Computed values

Within rev-vdW-DF2//r²SCAN+rVV10, the reaction Ru(PhEt)(Et-chd) → Ru(PhEt)* + Et-chd* (Ru(PhEt)(Et-chd) = (1-ethyl-1,4-cyclohexadiene)(ethylbenzene)ruthenium) at a full inhibitor layer of butanethiol (bound by BuSH → C4H9S* + ½ H2; 6.1 per nm²) on clean (111) surface of copper (in-plane cell area 1.48 nm²) (remark: not checked against measurements; a structure isn't fully relaxed; a surface atom is drawn up, over an unknown barrier; from a constrained structure, not a true saddle; its electronic state is in doubt) is found to have a transition-state energy (relative to the separated reactants) of 4.18 eV, an activation barrier (from the adsorbed state) of 4.74 eV and a shift of the transition-state energy by the inhibitor (inhibited less uninhibited surface, each at its best site) of 3.97 eV.